DFT results

| formula | space group | case | theory | remark | result | measured |
|---|---|---|---|---|---|---|
| ordered Ga$_{0.8}$Al$_{0.2}$P$_{0.4}$As$_{0.6}$ | Imm2 | +2.4% biaxial strain parallel to (010) | HSE06 | - | calculated minimum direct energy gap 1.633 eV; median energy of optical excitations 5.014 eV | - |
| Au$_{4}$Zr | I4/m | -1% biaxial strain parallel to (001) | r2SCAN+SOC | - | DOS near E$_{F}$ (about ±0.2 eV) 0.364 states/eV per atom; E$_{strained}$ − E$_{unstrained}$ 0.924 meV atom⁻¹; direction-averaged in-plane stress σ$_{ip}$ (positive for tension) -0.804 GPa | - |
| Mn$_{3}$Co | P4/nmm | - | optB88-vdW | doubtful: it includes the strain energy of another functional's geometry | formation energy from the elements 0.0 eV atom⁻¹ | - |
| Co2Ag2CuIr | C2/m | - | PBEsol | - | theoretical density 12.05 g/cm3; mean nearest-neighbour (NN) spacing 2.518 Å; cell length a 9.410 Å; unit-cell edge length b 5.318 Å; c-axis length 7.982 Å; lattice angle β of the conventional cell 125.6 degrees | - |
| Ba2UP2O10 | C2/m | - | r2SCAN | doubtful | hole effective mass m$_{h}$* harmonically averaged over directions 3.070 m_0 | - |
| SiSeS | Pccm | - | r2SCAN+D3(BJ) | - | ΔE relative to the Pbcm ordered structure (33% unlike pairs) 6.293 meV atom⁻¹ | - |
| CdHgZn4Te6 | P3m1 | - | HSE06 | - | conduction-band effective mass 0.10 m_0 | - |
| MoNi3 | P63/mmc | - | r2SCAN | - | theoretical density 9.724 g/cm3; mean nearest-neighbour (NN) spacing 2.513 Å; cell length a 5.032 Å; c-axis length 4.237 Å; average Ni-site bond length (12 nearest neighbors) 2.542 Å | - |
| Hg$_{6}$TeS$_{5}$ | P31m | - | PBEsol | - | bulk elastic modulus 56 GPa | - |
| TiSnTe$_{4}$ | P2/m | - | r2SCAN+rVV10 | - | DOS near E$_{F}$ (about ±0.2 eV) 0.387 states/eV per atom | - |
| SnCdO$_{3}$ | R$\bar{3}$c | +1% biaxial strain parallel to (0001) | r2SCAN | - | strong-absorption onset (α = 10 μm⁻¹) 3.259 eV; spectral reflectance at 589 nm 15.41 %; 589 nm refractive index 2.287; k (589 nm) 0.097; 193 nm refractive index 2.257; k (193 nm) 0.787 | - |
| GaPdY | P$\bar{6}$2m | -1.6% biaxial strain parallel to (0001) | r2SCAN-L | doubtful | DOS near E$_{F}$ (about ±0.2 eV) 0.688 states/eV per atom; E$_{strained}$ − E$_{unstrained}$ 3.749 meV atom⁻¹ | - |
| Ag$_{2}$Co$_{3}$Mo$_{3}$ | Pmm2 | - | AM05 | - | net magnetization 0.4 μB/atom | - |
| Te$_{2}$Se | R3m | - | PBEsol+D3 | - | calculated minimum direct energy gap 0.782 eV | - |
| Ir$_{2}$Cu$_{2}$Ag$_{2}$Ni | P1 | Cm-ordered, unlike-pair fraction 82% | HSE12s | - | calculated energy band gap 0.0 eV | - |
| BiInSe$_{2}$ | C2/m | - | r2SCAN | - | V/N 31 Å^3/atom | - |
| Ga$_{3}$Ni$_{4}$Mg | R$\bar{3}$m | - | PET-OMat-S (machine-learned potential) | without LO-TO splitting | highest-frequency Γ mode without LO–TO splitting 311 cm^-1 | - |
| CoBa$_{3}$ | Cmmm | - | HSE06 | - | calculated energy band gap 0.0 eV | - |
| NiCuAl2 | P4/mmm | +1% biaxial strain in the (001) plane | optB88-vdW | - | V/N 13 Å^3/atom | - |
| PuCo3 | R-3m | +1% biaxial strain in the (0001) plane | PBEsol | doubtful | lattice strain perpendicular to the (0001) planes -0.807 % | - |
| Cu$_{2}$Ni$_{2}$Ir | Imm2 | - | vdW-DF2 | - | net magnetization 0.0 μB/atom | - |
| GaAlInPtSc$_{4}$ | R3m | - | MS-PBEl | - | calculated energy band gap 0.0 eV | - |
| ScYO$_{3}$ | Pnma | uniaxial strain ∥ [001]: -1% | r2SCAN | - | cell length a 5.737 Å; unit-cell edge length b 7.956 Å; c-axis length 5.375 Å; theoretical density 4.924 g/cm3; mean nearest-neighbour (NN) spacing 2.117 Å; d$_{min}$(Sc–first shell) 2.078 Å | unstrained ScYO3 (perovskite, Pnma): density = 4.931 g/cm³ (from unit-cell volume) |
| Ta$_{3}$SiC | Cmcm | - | r2SCAN+rVV10+SOC | - | V/N 14 Å^3/atom | - |
| TaBaNO$_{2}$ | P4/mmm | - | r2SCAN | - | calculated minimum direct energy gap 0.711 eV | - |
| Nb$_{2}$Pb$_{4}$O$_{9}$ | P6$_{3}$/m | - | r2SCAN | - | V/N 16 Å^3/atom | - |
| Au$_{4}$Pd$_{2}$Ti | C2/m | - | PET-MAD-S 1.6 (machine-learned potential) | - | shear modulus (VRH average) 43.08 GPa; aggregate Young's modulus Y (VRH) 117.2 GPa; Poisson's ratio ν$_{H}$ in the Hill approximation 0.360; longitudinal acoustic velocity (polycrystalline average) 3.613 km/s; shear sound speed (polycrystalline) 1.687 km/s; Debye temperature (elastic) 222.4 K | - |
| YbTlO$_{2}$ | R$\bar{3}$m | - | mBJ | doubtful | hole effective mass m$_{h}$* harmonically averaged over directions 0.528 m_0 | - |
| Si$_{9}$C$_{7}$ | P3m1 | in the unit cell of Ge$_{9}$C$_{7}$ | r2SCAN+rVV10 | doubtful: a control may not isolate what it is meant to, or may not be quite as described | DOS near E$_{F}$ (about ±0.4 eV) 0.164 states/eV per atom | - |
| Pt2AuAl | P4/mmm | - | r2SCAN | - | formation energy from the elements -0.7 eV atom⁻¹ | - |
| A15 Cr$_{3}$Ge | - | uniaxial strain ∥ [111]: +1% | PBEsol | - | DOS near E$_{F}$ (about ±0.2 eV) 0.755 states/eV per atom; E$_{strained}$ − E$_{unstrained}$ 1.065 meV atom⁻¹; uniaxial stress (tension positive) 3.331 GPa | - |
| PtSn$_{2}$S$_{4}$Se$_{2}$ | C2/m | - | r2SCANh | - | calculated minimum direct energy gap 1.869 eV | - |